DFT results

inverse Heusler CoMn2Ge, -0.5% axial strain in the [001] direction by DFT (LDA) → electronic DOS in a window of about ±0.2 eV centered on the Fermi energy 0.852 states/eV per atom, ⟨v_F⟩ 1.266 10⁵ m/s, spin polarization near the Fermi level 92.62 %, largest atomic spin magnetic moment 2.463 μB, elastic strain energy 0.108 meV per atom, stress along the uniaxial loading direction (positive for tension) -0.712 GPa
GaSe, sheet, +3% uniaxial strain in its plane, at right angles to a shortest lattice vector by HSE06@PBE → calculated E_g^dir 2.374 eV
rhombohedral AuSbSe2 in #160 by DFT-PBE → electronic DOS in a window of about ±0.2 eV centered on the Fermi energy 0.562 states/eV per atom, ⟨v_F⟩ 7.012 10⁵ m/s
B27 TiSi, -2.4% axial strain in the [100] direction by WC → electronic DOS in a window of about ±0.2 eV centered on the Fermi energy 0.284 states/eV per atom
tetragonal intermetallic In2Al5 in #139 by SevenNet-l3i5 (machine-learned potential) (remark: without LO-TO splitting) → highest optical phonon frequency at Γ 264 1/cm
tetragonal strontium calcium zirconium oxide Sr2CaZr2O7 in #107, fixed Sr2CaTi2O7 cell by vdW-DF-cx → electron effective mass m* 0.47 m₀
trigonal Mo2W2Se7Te in #156, ε_biax = -1.5% in the (0001) plane by PBE+D3(BJ) → out-of-plane strain ε_⊥ for the (0001) orientation 0.620 %
Hf4W2BN in P-3m1 by MACE-MPA-0 (machine-learned potential) (remark: without LO-TO splitting) → highest optical phonon frequency at Γ 448 1/cm